Simulation summary

Q: What does DFT-r2SCAN give for the Hf-In compound Hf5In11 (#99)?
A: The density of states within about 0.4 eV of the Fermi energy is 0.373 states/eV per atom.

Q: What does DFT-r2SCAN give for the tantalum niobium tungsten carbide Ta3Nb2WC6 (#156)?
A: The density of states within about 0.4 eV of the Fermi energy is 0.356 states/eV per atom.

Task: estimate the DFT-HSE06 result for the Mo-Co-Pt compound MoCoPt2 (#25) (up-up-down-down antiferromagnetic order).
Answer: density of states within about 0.4 eV of the Fermi energy 0.393 states/eV per atom and maximum local spin moment 2.388 μ_B

Task: estimate the DFT-HSE06 result for TiMo2AlC2 MAX phase.
Answer: density of states within about 0.4 eV of the Fermi energy 0.347 states/eV per atom, shear modulus (VRH average) 131.9 GPa, VRH-averaged elastic modulus E 335.5 GPa, elastic tensor component C11 406.6 GPa, elastic tensor component C12 205.4 GPa and elastic tensor component C13 146.1 GPa

Task: estimate the DFT-PBEsol result for HfTi3CN2 (#1) (under uniaxial strain of -2.4% in the [100] direction).
Answer: density of states within about 0.4 eV of the Fermi energy 0.337 states/eV per atom, E_strain 7.060 meV atom⁻¹ and uniaxial stress σ (positive in tension) -8.400 GPa

Task: estimate the SCAN result for Hf3TiC2S2 (P-6m2).
Answer: density of states within about 0.4 eV of the Fermi energy 0.230 states/eV per atom

Task: estimate the rVV10 result for C12H16Cl2AuN4O2 (#2) ((001)-plane biaxial strain: -1.6%) (remark: doubtful: the average over energy may be far from the value at the Fermi level itself, and can even change the other way).
Answer: density of states within about 0.4 eV of the Fermi energy 0.073 states/eV per atom

Task: estimate the BEEF-vdW result for Ti2V4MoWGe4 (Cm).
Answer: density of states within about 0.4 eV of the Fermi energy 0.716 states/eV per atom

Task: estimate the HSEsol result for the barium tantalum sulfide BaTa4S6 (#123).
Answer: density of states within about 0.4 eV of the Fermi energy 0.194 states/eV per atom

Task: estimate the r²SCAN+SOC result for the Ta-Nb-W-Mo compound TaNbWMo (#216).
Answer: density of states within about 0.4 eV of the Fermi energy 0.716 states/eV per atom

Task: estimate the DFT-PBEsol result for the Fe-Pt-Co-Pd compound Fe8Pt6CoPd (#2) (at p = 5 GPa).
Answer: density of states within about 0.4 eV of the Fermi energy 0.894 states/eV per atom, spin polarization near the Fermi level -21.31 % and maximum local spin moment 2.846 μ_B

Task: estimate the r²SCAN+D3(BJ) result for Nb2TiMoSe8 (Pmm2).
Answer: density of states within about 0.4 eV of the Fermi energy 0.612 states/eV per atom

Q: What does DFT-HSE06 give for the Fe-Pb compound FePb4 (#124) (lattice fixed to that of FeSn4)?
A: The density of states within about 0.4 eV of the Fermi energy is 0.295 states/eV per atom, the spin polarization near the Fermi level is 1.91 % and the maximum local spin moment is 2.888 μ_B.

Task: estimate the r²SCAN-L result for Zr6GeSb2 (#174).
Answer: density of states within about 0.4 eV of the Fermi energy 0.622 states/eV per atom

Task: estimate the DFT-PBEsol result for the Fe-Co-Ni compound Fe5Co2Ni (#139).
Answer: density of states within about 0.4 eV of the Fermi energy 0.911 states/eV per atom, spin polarization near the Fermi level -53.37 % and maximum local spin moment 2.652 μ_B

Q: What does DFT (LDA) give for Y3Sc3AsSe5 (#8)?
A: The density of states within about 0.4 eV of the Fermi energy is 0.513 states/eV per atom.

Task: estimate the vdW-DF2 result for the hafnium titanium selenide Hf3TiSe8 (#166) (at p = 4.5 GPa).
Answer: density of states within about 0.4 eV of the Fermi energy 0.193 states/eV per atom

Task: estimate the DFT (LDA) result for W2TiMoS8 (Pmm2).
Answer: density of states within about 0.4 eV of the Fermi energy 0.295 states/eV per atom

Q: What does MS0 give for Re3Si2Te6 (#163)?
A: The density of states within about 0.4 eV of the Fermi energy is 0.612 states/eV per atom.

Q: What does DFT-r2SCAN give for MnCo5Tl6 (Cmmm) (+1% biaxial strain in the (001) plane)?
A: The density of states within about 0.4 eV of the Fermi energy is 0.606 states/eV per atom, the spin polarization near the Fermi level is -45.03 % and the maximum local spin moment is 4.128 μ_B.

Task: estimate the optB86b-vdW result for NbSTe (#8) (remark: doubtful: the average over energy may be far from the value at the Fermi level itself, and can even change the other way).
Answer: density of states within about 0.4 eV of the Fermi energy 0.720 states/eV per atom

Task: estimate the DFT-r2SCAN result for ZrNiGe (Pnma) (-1% uniaxial strain along [010]).
Answer: density of states within about 0.4 eV of the Fermi energy 0.418 states/eV per atom, E_strain 0.887 meV atom⁻¹ and uniaxial stress σ (positive in tension) -1.839 GPa

Task: estimate the DFT-HSE06 result for the Ta-V-Co compound Ta5VCo10 (#71) ((001)-plane biaxial strain: -1.5%).
Answer: density of states within about 0.4 eV of the Fermi energy 0.332 states/eV per atom, spin polarization near the Fermi level 32.40 % and maximum local spin moment 1.344 μ_B

Q: What does DFT-PBEsol give for the titanium palladium germanide TiPdGe (#62) (under uniaxial strain of +1% in the [001] direction) (remark: doubtful: the average over energy may be far from the value at the Fermi level itself, and can even change the other way)?
A: The density of states within about 0.4 eV of the Fermi energy is 0.478 states/eV per atom.